DFT results

| compound | system | functional | remark | log10 of the site-normalized net reaction rate in s⁻¹ at 150 °C, with competing channels neglected | log10 of the site-normalized net reaction rate in s⁻¹ at 250 °C, with competing channels neglected | log10 of the site-normalized net reaction rate in s⁻¹ at 350 °C, with competing channels neglected |
|---|---|---|---|---|---|---|
| a-SiO₂ slab with 4.1 surface OH per nm² | reaction O-H* + RuCpEt(CO)2 → O-Ru(C5H5)(CO)2* + C2H6 (RuCpEt(CO)2 = dicarbonyl(cyclopentadienyl)(ethyl)ruthenium) at a full inhibitor layer of (dimethylamino)trimethylsilane (bound by SiMe3(NMe2) + H* → SiC3H9* + C2H7N; 2.8 per nm²), less one molecule per cell,, lateral cell area 1.45 nm², under 10 Pa of gas | transition-state theory on rev-vdW-DF2//r²SCAN+rVV10 | not checked against measurements; a spectator ligand has slipped on or left its metal; one patch of a glass that a learned potential made; the slab has a lower form; with estimated vibrations | -26.0 | -21.2 | -18.0 |